DFT results

BP (F-43m) with 3.12% of the B atoms replaced by Si (1.3×10²¹ cm⁻³), regularly spaced neutral dopants, constrained to the pristine r2SCAN cell, no SO coupling
functional: TASK on r²SCAN geometries
remark: not checked against measurements
EF relative to the CB edge (undoped host, equal number of excess electrons, jellium countercharge): 0.318 eV

zinc-blende BP, gold-for-boron substitution (Au_B)
functional: DFT-HSE06
remark: spin-orbit coupling matters here, and is left out; less sure for a partly filled d or f shell; a charge may not be stable
ε(2+/+) − Ev: 0.01 eV
Ec − ε(2+/+): 1.95 eV

gas-phase dissociative ionization e⁻ + LaEt2(NH2) → LaEt2⁺ + NH2 + 2 e⁻
functional: r²SCAN-D4//ωB97X-D3(BJ)
remark: not checked against measurements
minimum energy thermochemically required for the reaction at 0 K: 8.50 eV

ordered Hf0.5Zr0.5O2 (space group Pc, No. 7), yttrium–nitrogen complex (Y_Zr–N_O), polar orthorhombic phase, Hf and Zr in alternate (001) planes, charge +3, spin 1/2, on the O site with 1 Hf and 2 Zr at a mean 2.11 Å, about C1 symmetry, nucleus: O with 2 Hf at 2.06 to 2.36 Å and 2 Zr at 2.16 to 2.22 Å, 3.5 Å from the atom with the most spin
functional: r²SCAN on HSE06 geometries
remark: in a test radical the isotropic part was over 25% off the all-electron value
a_iso(¹⁷O): -3.52 MHz
axial component of the ¹⁷O hyperfine tensor, (A∥ − A_iso)/2: -1.75 MHz

CuAu-I ordered In0.5Ga0.5As, palladium-for-gallium substitution (Pd_Ga), ordered alloy, ground-state structure in each charge state
functional: DFT-r2SCAN
remark: the spin is unsure; not checked against measurements
trace of the relaxation volume tensor for q = -1, EF at the VBM: -2.3 Å^3
relaxation volume of the defect with charge -1, electron chemical potential at the CBM: -17.7 Å^3
sensitivity of the defect formation energy to biaxial tensile strain in the (001) plane, charge state -1, electron chemical potential at the VBM: -80 meV/%
strain derivative of the defect formation energy, dE_f/dε, for uniaxial tensile stress along [100] (tetragonal cell axes), q = -1, EF at the VBM: -39 meV/%

Ga-Zn-O in the amorphous phase (Ga:Zn at. ratio 1:5), Zn atom (bonded to 4 O; 3.88 Å from the defect) at an O vacancy (charge +2; the missing O was bonded to 4 Zn; nearest metals Zn at 2.3 Å, Zn at 2.4 Å, Zn at 2.6 Å, Zn at 3.3 Å and Zn at 3.4 Å)
functional: HSE06 on r²SCAN geometries
remark: such values missed their lab check; a learned potential made the glass
zinc-67 quadrupolar coupling C_Q: -23.8 MHz

A-La2O3, oxygen–germanium complex (O_i–Ge_La), charge +2, spin 1/2, about C1 symmetry, nucleus: Ge with 4 O at 1.76 to 1.81 Å, part of the defect, 2.79 Å from the atom with the most spin
functional: PBEsol on HSE06 geometries
remark: the isotropic part lacks core polarization
⁷³Ge isotropic HF parameter a: 1.38 MHz
uniaxial part (A∥ − A_iso)/2 of the Ge-73 hyperfine tensor: -0.04 MHz

initially unpassivated aluminum (100) surface with nitrogen adsorbed to an areal density of 12.6 atoms/nm², reaction N(g) → N(surface), 1.27 nm^2 surface supercell
functional: rev-vdW-DF2//r²SCAN+rVV10
remark: r2SCAN+rVV10 missed its lab check; a rebuilt layer, which a real surface needn't reach
coverage-averaged reaction energy, 0 → this coverage: -7.34 eV

MoP (space group P-6m2, No. 187), freestanding 3.02 nm thick membrane with (0001) surface orientation, made, 19 atomic layers, Mo-terminated on both sides, ordered N adlayer of 5.5 atoms/nm² on the top surface, T = 300 K, transport along [1-100]
functional: PBEsol + non-self-consistent spin-orbit coupling on rescaled r²SCAN geometries
remark: not checked against measurements
ballistic-limit G/W (chemical potential shift Δμ = -0.2 eV): 20.3 G₀/nm
ballistic-limit G/W (chemical potential shift Δμ = -0.1 eV): 20.2 G₀/nm
ballistic-limit G/W (chemical potential shift Δμ = +0.1 eV): 19.4 G₀/nm
ballistic-limit G/W (chemical potential shift Δμ = +0.2 eV): 18.9 G₀/nm

SiH3CH3* → SiH2CH3* + H* on Co/Si-terminated CoSi(100) with 1.9 Cp/nm² preadsorbed, cell cross-section 1.56 nm^2
functional: harmonic transition-state theory on optB88-vdW//rev-vdW-DF2
remark: the same calculation in rev-vdW-DF2 missed its lab check on clean surfaces' barriers
log10 of the reverse rate constant in s⁻¹ at 300 °C, per site at unit coverages: 9.2
log10 of the reactive uptake coefficient at 300 °C, excluding site blocking by the layer: 0.0

β-Ga2O3(010) prehydroxylated to 5.8 terminal and 5.8 bridging OH per nm² and then covered with 2.9 adsorbed HF per nm², 1.37 nm^2 surface supercell
functional: r²SCAN+rVV10
remark: from a provisional projection; the starting surface has a lower form
average ICOHP of the F-Ga bonds for added F coordinated to 1 Ga: -5.54 eV
mean ICOBI per F–Ga bond, added F with 1 Ga neighbours: 0.47

(CH3)3CNH2 adsorbed on Ru(0001) precovered with 1.3 PhEt per nm², 1.59 nm² cell, PhEt: ethylbenzene
functional: optB88-vdW//rev-vdW-DF2
remark: the same calculation in rev-vdW-DF2 missed its lab check on clean surfaces; the clean surface's cell may differ in width
change in adsorption energy relative to the clean surface (positive = weaker binding): 0.20 eV

cubic AsB, vacancy–carbon complex (V_B–C_As), charge 0, C3v symmetry, local vibrational mode: the 5th highest of 5, 2-fold degenerate, in a phonon gap
functional: DFT-r2SCAN
remark: its lab check passed, but had no case like this; a nearby empty level may soften the modes too much; another spin is lower in r2SCAN
Δω_harm (¹²C→¹³C at defect C): -5.4 1/cm

alpha-Al2O3, silicon–hafnium complex (Si_Al–Hf_Al), lowest-energy structure taken separately for each charge
functional: DFT-HSE06
remark: not checked against measurements
lowest principal value of the elastic dipole tensor for q = -2, EF = E_VBM (positive = expansive): 16.2 eV
elastic dipole tensor, middle principal component, q = -2, EF at VBM, positive if the defect expands the lattice: 57.0 eV
largest principal value of the elastic dipole tensor in charge state -2 with the Fermi level at the VBM (positive for lattice expansion): 57.0 eV

In-Ga-O in the amorphous phase (In:Ga at. ratio 2:1), In atom (bonded to 5 O and 1 H; to 5 O without the defect; 2.09 Å from the defect) at interstitial H (charge -1; as H on metal; nearest metals Ga at 1.6 Å, In at 2.1 Å, Ga at 3.0 Å, Ga at 3.1 Å and Ga at 3.4 Å)
functional: DFT-r2SCAN
remark: not checked against measurements; a learned potential made the glass; usually not the lowest form at this charge; without the cell's charged background, about 0.2 eV higher per unit of positive charge; with the core hole its sign may differ
initial-state indium 1s core-electron binding energy minus its mean value in the film without defects: -0.20 eV
In 1s binding energy shift in the initial-state approximation, relative to the same atom without the defect: 0.03 eV

amorphous multicomponent oxide with In, Ga and Zn cations in a mole ratio of 1:1:4, O atom (bonded to 1 Ga and 3 Zn; 3.00 Å from the defect) at an O vacancy holding one H (charge -1; as H on metal; the missing O was bonded to 2 Ga and 2 Zn; nearest metals Zn at 1.3 Å, Ga at 1.9 Å, Ga at 2.4 Å, Zn at 2.5 Å and Zn at 2.9 Å)
functional: DFT-r2SCAN
remark: not checked against measurements; a learned potential made the glass; metals trap two of the electrons, and in HSE06 such forms are almost never as stable as charge +1; without the cell's charged background, about 0.2 eV higher per unit of positive charge; with the core hole its sign may differ
initial-state oxygen 1s core-electron binding energy minus its mean value in the film without defects: 0.33 eV
O 1s binding energy shift in the initial-state approximation, relative to the same atom without the defect: -0.15 eV